Computed values

trigonal K2SbOF5 (space group P3_1); an optimally tuned hybrid (PBE-based); tuned fraction of short-range exact exchange 30.7 %; spread of the WF selected for tuning 1.59 Å²